{"compound": "Co2Fe2Mn", "space_group": "#12", "method": "GGA-PBEsol", "length of lattice vector a [angstrom]": 8.870, "unit-cell edge length b [angstrom]": 2.784, "cell length c [angstrom]": 6.264, "calculated density [g/cc]": 8.589, "⟨dNN⟩ [angstrom]": 2.417, "angle β between the conventional lattice vectors a and c [°]": 134.7}
{"compound": "fluorite-type Al2Cu", "space_group": "#225", "system": "Sn substitutional on Al, 1 in every 16 substituted", "method": "r²SCAN", "length of lattice vector a [angstrom]": 5.769, "mean dopant-site bond length (CN = 4) [angstrom]": 2.557, "atomic volume change ΔΩ/Ω0 [%]": 1.952}
{"compound": "CIn2O", "space_group": "#187", "system": "N substitutional on C, 1 in every 8 substituted", "method": "GGA-PBEsol", "length of lattice vector a [angstrom]": 3.865, "cell length c [angstrom]": 4.744, "mean dopant-site bond length (CN = 5) [angstrom]": 2.319, "atomic volume change ΔΩ/Ω0 [%]": 0.055}
{"compound": "ZnMnS2", "space_group": "P3m1", "method": "GGA-PBE", "length of lattice vector a [angstrom]": 3.909, "cell length c [angstrom]": 12.83}
{"compound": "AlAuO12Sb4", "space_group": "#10", "method": "GGA-PBE", "length of lattice vector a [angstrom]": 4.571, "unit-cell edge length b [angstrom]": 9.342, "cell length c [angstrom]": 5.247}
{"compound": "Al4As5B", "space_group": "#160", "method": "GGA-PBE", "length of lattice vector a [angstrom]": 3.935, "cell length c [angstrom]": 48.57}
{"compound": "Mo2SeTe3", "space_group": "#11", "method": "rev-vdW-DF2", "length of lattice vector a [angstrom]": 6.024, "unit-cell edge length b [angstrom]": 3.481, "cell length c [angstrom]": 14.01, "calculated density [g/cc]": 7.389, "⟨dNN⟩ [angstrom]": 2.636, "angle β between the conventional lattice vectors a and c [°]": 90.89}
{"compound": "BrMgPV", "space_group": "#123", "method": "GGA-PBE", "length of lattice vector a [angstrom]": 3.812, "cell length c [angstrom]": 5.264}
{"compound": "AlAsGa2Sb2", "space_group": "#44", "method": "GGA-PBE", "length of lattice vector a [angstrom]": 4.288, "unit-cell edge length b [angstrom]": 4.299, "cell length c [angstrom]": 18.10, "calculated density [g/cc]": 4.826, "⟨dNN⟩ [angstrom]": 2.603, "shortest interatomic distance [angstrom]": 2.535}
{"compound": "Sc2CdS4", "space_group": "I41/amd", "system": "Zn substituting for Cd, 1 in 4", "method": "GGA-PBEsol", "length of lattice vector a [angstrom]": 7.498, "cell length c [angstrom]": 10.60, "mean dopant-site bond length (CN = 4) [angstrom]": 2.361, "atomic volume change ΔΩ/Ω0 [%]": -1.922}
{"compound": "rock-salt CsF", "space_group": "#225", "measured": "a = 6.014 Å (NaCl structure, 298 K), density = 4.64 g/cm³ (single crystal)", "method": "r²SCAN", "length of lattice vector a [angstrom]": 6.014, "calculated density [g/cc]": 4.638, "⟨dNN⟩ [angstrom]": 3.007, "average bond length from Cs to its 6 closest atoms [angstrom]": 3.007}
{"compound": "rhombohedral Al4C3", "space_group": "#166", "system": "Mg substitutional on Al (site 2 of 2), 1 in every 16 substituted", "method": "r²SCAN", "length of lattice vector a [angstrom]": 3.340, "cell length c [angstrom]": 25.17, "mean dopant-site bond length (CN = 4) [angstrom]": 2.224, "atomic volume change ΔΩ/Ω0 [%]": 1.329}
{"compound": "GeSi3", "space_group": "#156", "method": "GGA-PBEsol", "length of lattice vector a [angstrom]": 3.871, "cell length c [angstrom]": 6.393, "calculated density [g/cc]": 3.140, "⟨dNN⟩ [angstrom]": 2.371, "minimum interatomic distance excluding H atoms [angstrom]": 2.365}
{"compound": "hcp Li", "space_group": "P63/mmc", "measured": "a = 3.111 Å (hexagonal), density = 0.544 g/cm³ (hcp, 78 K, X-ray diffraction)", "method": "GGA-PBE", "length of lattice vector a [angstrom]": 3.042, "calculated density [g/cc]": 0.573, "⟨dNN⟩ [angstrom]": 3.042, "average bond length from Li to its 12 closest atoms [angstrom]": 3.053}
{"compound": "GeSb2SeTe3", "system": "sheet", "method": "GGA-PBEsol", "length of lattice vector a [angstrom]": 4.136, "z_max − z_min of the atomic positions [angstrom]": 10.65}
{"compound": "chalcopyrite CuAlSe2", "space_group": "I-42d", "system": "Cl substituting for Se, 1 in 16", "method": "r²SCAN", "length of lattice vector a [angstrom]": 5.641, "cell length c [angstrom]": 11.01, "mean dopant-site bond length (CN = 4) [angstrom]": 3.016, "atomic volume change ΔΩ/Ω0 [%]": 1.373}
{"compound": "Ge2Si3", "space_group": "#8", "system": "As substitutional on Si (site 4 of 6), 1 in every 18 substituted", "method": "r²SCAN", "length of lattice vector a [angstrom]": 12.95, "unit-cell edge length b [angstrom]": 3.926, "cell length c [angstrom]": 9.547, "mean dopant-site bond length (CN = 4) [angstrom]": 2.457, "atomic volume change ΔΩ/Ω0 [%]": 0.283}
{"compound": "Ga4Se3Te", "space_group": "#156", "method": "PBE+D3(BJ)", "length of lattice vector a [angstrom]": 3.859, "cell length c [angstrom]": 32.21}
{"compound": "Si2Sn", "space_group": "#164", "system": "B substitutional on Si (next to 1 Si and 3 Sn), 1 in every 16 substituted", "method": "GGA-PBE", "length of lattice vector a [angstrom]": 4.087, "cell length c [angstrom]": 10.09, "mean dopant-site bond length (CN = 4) [angstrom]": 2.237, "atomic volume change ΔΩ/Ω0 [%]": -3.652}
{"compound": "IrNi3Si4", "space_group": "#6", "method": "GGA-PBEsol", "length of lattice vector a [angstrom]": 5.194, "unit-cell edge length b [angstrom]": 3.345, "cell length c [angstrom]": 5.746}
{"compound": "Hf4C3N", "space_group": "Pm-3m", "system": "B substituting for C, 1 in 12", "method": "r²SCAN", "length of lattice vector a [angstrom]": 4.614, "mean dopant-site bond length (CN = 6) [angstrom]": 2.328, "atomic volume change ΔΩ/Ω0 [%]": 0.675}
{"compound": "AsF4N2P", "space_group": "#8", "system": "C substitutional on N (site 1 of 2), 1 in every 6 substituted", "method": "PBE+D3(BJ)", "length of lattice vector a [angstrom]": 5.456, "unit-cell edge length b [angstrom]": 8.673, "cell length c [angstrom]": 5.063, "mean dopant-site bond length (CN = 2) [angstrom]": 1.783, "atomic volume change ΔΩ/Ω0 [%]": 1.324}
{"compound": "GaAl3As4", "space_group": "Amm2", "method": "GGA-PBEsol", "length of lattice vector a [angstrom]": 4.025, "unit-cell edge length b [angstrom]": 8.043, "cell length c [angstrom]": 11.36}
{"compound": "LiMnAs", "space_group": "P4/nmm", "system": "Zn substituting for Li, 1 in 8", "method": "GGA-PBEsol", "length of lattice vector a [angstrom]": 4.065, "cell length c [angstrom]": 5.995, "mean dopant-site bond length (CN = 10) [angstrom]": 2.774, "atomic volume change ΔΩ/Ω0 [%]": -0.556}
{"compound": "SnCdTe2", "space_group": "R-3m", "method": "GGA-PBE", "length of lattice vector a [angstrom]": 4.438, "cell length c [angstrom]": 21.42, "calculated density [g/cc]": 6.631, "⟨dNN⟩ [angstrom]": 3.099, "shortest interatomic distance [angstrom]": 3.074}
{"compound": "AgZr3", "space_group": "#123", "system": "Zn substitutional on Ag, biaxial ε∥ = -1% on (001), doping level 1/8", "method": "GGA-PBEsol", "length of lattice vector a [angstrom]": 4.301, "cell length c [angstrom]": 4.385, "mean dopant-site bond length (CN = 12) [angstrom]": 3.028, "atomic volume change ΔΩ/Ω0 [%]": -0.366}
{"compound": "IrSiTa", "space_group": "#62", "system": "Ni substitutional on Ir, 1 in every 8 substituted", "method": "GGA-PBEsol", "length of lattice vector a [angstrom]": 6.346, "unit-cell edge length b [angstrom]": 3.756, "cell length c [angstrom]": 7.242, "mean dopant-site bond length (CN = 4) [angstrom]": 2.354, "atomic volume change ΔΩ/Ω0 [%]": -1.079}
{"compound": "MoW2", "space_group": "#139", "method": "GGA-PBEsol", "length of lattice vector a [angstrom]": 3.143, "cell length c [angstrom]": 9.440}
{"compound": "CsCl-type AlRh", "system": "Mo substitutional on Al, x_Mo = 6.25%", "method": "GGA-PBE", "length of lattice vector a [angstrom]": 3.016, "mean dopant-site bond length (CN = 8) [angstrom]": 2.628, "atomic volume change ΔΩ/Ω0 [%]": 1.364}
{"compound": "In8N5P3", "space_group": "#156", "method": "r²SCAN", "length of lattice vector a [angstrom]": 3.771, "cell length c [angstrom]": 24.66}
{"compound": "NbRu6Ta", "space_group": "#12", "method": "r²SCAN", "length of lattice vector a [angstrom]": 8.713, "unit-cell edge length b [angstrom]": 3.861, "cell length c [angstrom]": 7.723}
{"compound": "GaPt", "space_group": "#198", "measured": "a = 4.9 Å (FeSi type (B20))", "method": "GGA-PBE", "length of lattice vector a [angstrom]": 4.972, "calculated density [g/cc]": 14.31, "⟨dNN⟩ [angstrom]": 2.623, "shortest interatomic distance [angstrom]": 2.623}